fluorinated hexagonal La2O3(0001), with 15.0 F per nm², surface F atom (bonded to 4 La; 2.3 Å below the surface's top heavy atom; one of 4 alike)
functional: r2SCAN+rVV10
remark: one of several forms of this termination; the surface is metastable, as it has a lower form
minimum bond distance r_min(F–La): 2.45 Å
d_max(F–La): 2.62 Å